Calculated properties

| Crystal | System | Functional | Remark | Result |
|---|---|---|---|---|
| amorphous Si<sub>3</sub>N<sub>4</sub> with 4.3 NH<sub>2</sub> and 4.3 NH per 100 Å² of surface | reaction N-H* + HfCp(NMe2)3 → N-Hf(C5H5)(NMe2)2* + HNMe2 (HfCp(NMe2)3 = (cyclopentadienyl)tris(dimethylamido)hafnium) at a full inhibitor layer of benzenethiol (bound by PhSH + NH2* → C6H5S* + NH3; 3.4 per nm²), less one molecule per cell,, 1.16 nm² slab cell, gas phase at 10 Pa | transition-state theory on r2SCAN+rVV10 | not checked against measurements; its edge-sharing tetrahedra may be unusually reactive; one patch of a glass that a learned potential made; the slab has a lower form; with estimated vibrations | log10 of the net rate per site in s⁻¹ at 150 °C, ignoring competing reactions -16.2; log10 of the net rate per site in s⁻¹ at 250 °C, ignoring competing reactions -14.1; log10 of the net rate per site in s⁻¹ at 350 °C, ignoring competing reactions -12.7 |
| hydroxylated m-ZrO<sub>2</sub>(-111) surface (4.5 bridging OH/nm²) | reaction [C6H5N]H* + Hf(NMe2)4 → [C6H5N]Hf(NMe2)3* + HNMe2 (Hf(NMe2)4 = tetrakis(dimethylamido)hafnium) at a full inhibitor layer of aniline (bound by aniline + OH* → C6H6N* + H2O; 2.3 per nm²), less one molecule per cell,, 1.33 nm² slab cell, gas phase at 10 Pa | transition-state theory on optB88-vdW//r2SCAN+rVV10 | not checked against measurements; from a constrained structure, not a true saddle; the top may be a constrained point on the way into the layer; with estimated vibrations | log10 of the net rate per site in s⁻¹ at 150 °C, ignoring competing reactions 3.3; log10 of the net rate per site in s⁻¹ at 250 °C, ignoring competing reactions 1.3; log10 of the net rate per site in s⁻¹ at 350 °C, ignoring competing reactions -0.2 |
| bare W(110) | reaction Hf(OtBu)4 → C16H35HfO4* + H* (by C-H scission; Hf(OtBu)4 = tetrakis(tert-butoxo)hafnium), 1.48 nm² cell, gas at 10 Pa | transition-state theory on r2SCAN+rVV10 | this method missed its lab check on sticking probabilities | log10 of the net rate per site in s⁻¹ at 150 °C, ignoring competing reactions 4.1; log10 of the net rate per site in s⁻¹ at 250 °C, ignoring competing reactions 4.0; log10 of the net rate per site in s⁻¹ at 350 °C, ignoring competing reactions 4.0; log10 of the net rate per site in s⁻¹ at 450 °C, ignoring competing reactions 4.0 |
| amorphous SiO<sub>2</sub> with 4.1 OH/nm² | reaction O-H* + MoO2Cl2 → O-MoO2Cl* + HCl at a full inhibitor layer of pyridine (bound by pyridine → pyridine*; 2.1 per nm²), 1.45 nm² slab cell, gas phase at 10 Pa | transition-state theory on HSE06-D3(BJ)//r2SCAN+rVV10 | not checked against measurements; one patch of a glass that a learned potential made; the slab has a lower form; with estimated vibrations | log10 of the net rate per site in s⁻¹ at 250 °C, ignoring competing reactions 0.9; log10 of the net rate per site in s⁻¹ at 400 °C, ignoring competing reactions 0.7; log10 of the net rate per site in s⁻¹ at 550 °C, ignoring competing reactions 0.5 |